Simulation summary

r2SCAN+rVV10 run on B1 NdSb finished: density = 6.84 g/cm³, energy above competing phases = -262 meV/atom, states at Fermi level = 0.11 per eV per atom
r2SCAN+rVV10 run on Bi₂SbSe₄ [C2/m, monoclinic] finished: density = 6.75 g/cm³, energy above competing phases = 129 meV/atom, cohesive energy = 2.92 eV/atom, states at Fermi level = 0.28 per eV per atom
r²SCAN run on ZrSF₂ [Pmma, orthorhombic] finished: density = 3.82 g/cm³, energy above competing phases = 64 meV/atom, cohesive energy = 5.74 eV/atom
GGA-PBEsol run on Nb₆O [Fddd, orthorhombic] finished: density = 8.50 g/cm³, energy above competing phases = 30 meV/atom, states at Fermi level = 0.62 per eV per atom
r2SCAN+rVV10 run on Li2HgSnTe4 [I-42m] finished: density = 5.43 g/cm³, energy above competing phases = 7 meV/atom, cohesive energy = 2.73 eV/atom
r²SCAN run on V₉RhCr₂Mg₆O₂₄ [C2/m, monoclinic] finished: density = 4.46 g/cm³, energy above competing phases = 44 meV/atom, cohesive energy = 5.80 eV/atom
r²SCAN run on HfSe [P-6m2, hexagonal] finished: density = 11.06 g/cm³, energy above competing phases = -61 meV/atom, cohesive energy = 5.78 eV/atom, states at Fermi level = 0.06 per eV per atom
r²SCAN run on Ti2Nb2N3 [Pmma] finished: density = 6.83 g/cm³, cohesive energy = 6.72 eV/atom, states at Fermi level = 0.424 per eV per atom
r2SCAN+rVV10 run on Al₄InSb₅ [Imm2, orthorhombic] finished: density = 4.57 g/cm³, energy above competing phases = 3 meV/atom, cohesive energy = 3.39 eV/atom
r2SCAN+rVV10 run on Pd7PtIn2Al2 [Pmm2] finished: density = 11.14 g/cm³, energy above competing phases = 17 meV/atom, cohesive energy = 4.87 eV/atom, states at Fermi level = 0.27 per eV per atom
r2SCAN+U run on MnFeMoSb₂P₆O₂₄ [R3, rhombohedral] finished: density = 3.77 g/cm³, energy above competing phases = 7 meV/atom
r²SCAN run on MnGe₁₆MoSi₆O₄₈ [P1, triclinic] finished: density = 3.86 g/cm³, energy above competing phases = 91 meV/atom, cohesive energy = 5.32 eV/atom
r²SCAN run on AlRbSi [P4/nmm, tetragonal] finished: density = 2.87 g/cm³, energy above competing phases = -30 meV/atom, cohesive energy = 3.12 eV/atom, states at Fermi level = 0.16 per eV per atom
r²SCAN run on Al₂GaNb [I-4m2, tetragonal] finished: density = 5.76 g/cm³, energy above competing phases = 22 meV/atom, cohesive energy = 4.55 eV/atom, states at Fermi level = 0.14 per eV per atom
r²SCAN run on Tb2Pd2Sn [P4/mbm] finished: density = 9.84 g/cm³, energy above competing phases = -13 meV/atom, states at Fermi level = 0.50 per eV per atom
r2SCAN+rVV10 run on KY2CuSe4 [Cmcm] finished: density = 4.91 g/cm³, energy above competing phases = -16 meV/atom, cohesive energy = 4.84 eV/atom